Relaxed structures from a DFT study of the aqueous oxidation of the Ge-Si bond of GeH(SiH3)F-SiH3 (a cluster model of SiGe) by HO2⁻; 3 further explicit waters, multistep oxidation

They can include metastable forms and fragments. Learned potentials proposed many of the starting structures.

An intermediate (1 F, 1 Ge, 14 H, 5 O and 2 Si atoms, charge -1, singlet), relaxed in B3LYP-D4 in a continuum of water:
23
pbc="F F F"
F 0.171 -1.467 -1.359
Ge -1.046 -0.01 -1.806
Si -3.062 -1.317 -1.236
Si 3.03 1.458 -0.721
O 2.234 1.392 0.772
O 2.759 0.243 1.497
O -1.356 -0.282 2.365
O -0.523 1.948 0.977
O 0.848 -1.502 1.213
H -1.116 -0.434 -3.355
H -3.11 -2.74 -1.704
H -4.307 -0.677 -1.769
H -3.285 -1.398 0.245
H 2.77 0.225 -1.493
H 4.483 1.631 -0.495
H 2.429 2.65 -1.356
H 2.006 -0.435 1.391
H -2.144 -0.616 1.908
H -1.14 0.569 1.907
H 0.445 1.803 1.029
H -0.74 1.619 0.076
H 0.609 -1.52 0.254
H 0.046 -1.139 1.66
